{"formula": "SnS2", "sg": "Fd-3m", "xc": "DFT-PBE", "mh* (harmonic average over directions) [m₀]": 0.809}
{"formula": "ordered Ca0.5Sr0.5ZrO3", "sg": "P4/mmm", "case": "3 GPa", "xc": "HSE06@PBE", "calculated direct band gap [eV]": 5.611}